First-principles data

Be5Co (F-43m); GGA-PBEsol; Poisson's ratio (Hill average): 0.151; longitudinal speed of sound in a polycrystal: 9.702 km/s; transverse speed of sound in a polycrystal: 6.220 km/s; elastic Debye temperature: 1021 K
rocksalt ClCs; GGA-PBEsol; Poisson's ratio (Hill average): 0.303; longitudinal speed of sound in a polycrystal: 2.643 km/s; transverse speed of sound in a polycrystal: 1.404 km/s; elastic Debye temperature: 135.4 K; vs lab value: ClCs (ClCs structure, Pm-3m): transverse speed of sound = 1.585 km/s (polycrystal, derived from elastic constants and density, VRH average); ClCs (ClCs type, Pm-3m): Poisson's ratio = 0.266 (298 K, Hill average from single-crystal constants, ultrasonic pulse), longitudinal speed of sound = 2.82 km/s (286 K, Hill average from single-crystal constants, ultrasonic pulse), Debye temperature = 159.6 K (293 K, from elastic constants, Hill average from single-crystal constants)
cubic Mg2Sn, at 1 GPa; GGA-PBEsol; Poisson's ratio (Hill average): 0.243; longitudinal speed of sound in a polycrystal: 4.873 km/s; transverse speed of sound in a polycrystal: 2.838 km/s; elastic Debye temperature: 320.6 K; vs lab value: Mg2Sn (Fm-3m) at ambient pressure: Debye temperature = 240 K
antifluorite Ca2Si; GGA-PBEsol; Poisson's ratio (Hill average): 0.232; longitudinal speed of sound in a polycrystal: 6.012 km/s; transverse speed of sound in a polycrystal: 3.552 km/s; elastic Debye temperature: 378.3 K
cubic AsGa, at 3 GPa; GGA-PBEsol; Poisson's ratio (Hill average): 0.273; longitudinal speed of sound in a polycrystal: 5.084 km/s; transverse speed of sound in a polycrystal: 2.841 km/s; elastic Debye temperature: 336.9 K; vs lab value: AsGa (F-43m) at ambient pressure: Poisson's ratio = 0.24, transverse speed of sound = 3.35 km/s (300 K); AsGa (cubic, F-43m) at ambient pressure: longitudinal speed of sound = 5.2 km/s, Debye temperature = 345 K (300 K)
zincblende CdTe (F-43m, cubic), biaxial ε∥ = +0.5%, (001) plane; GGA-PBEsol; Poisson's ratio (Hill average): 0.346; longitudinal speed of sound in a polycrystal: 3.221 km/s; transverse speed of sound in a polycrystal: 1.563 km/s; elastic Debye temperature: 160.7 K; vs lab value: unstrained CdTe (F-43m): Poisson's ratio = 0.4; unstrained CdTe (cubic, F-43m): Debye temperature = 160 K; unstrained CdTe (zincblende, F-43m): longitudinal speed of sound = 3.35 km/s, transverse speed of sound = 1.7 km/s (300 K)
zincblende InP, uniaxially strained by +2.4% along [110]; GGA-PBEsol; Poisson's ratio (Hill average): 0.284; longitudinal speed of sound in a polycrystal: 4.747 km/s; transverse speed of sound in a polycrystal: 2.606 km/s; elastic Debye temperature: 293.6 K; vs lab value: unstrained InP (F-43m): Poisson's ratio = 0.36; unstrained InP (zincblende, F-43m): longitudinal speed of sound = 5.13 km/s (300 K), transverse speed of sound = 3.103 km/s (300 K, one of two shear modes), Debye temperature = 321 K (300 K)
Cs2AgAsBr6 (Fm-3m); WC; Poisson's ratio (Hill average): 0.317; longitudinal speed of sound in a polycrystal: 3.120 km/s; transverse speed of sound in a polycrystal: 1.614 km/s; elastic Debye temperature: 169.5 K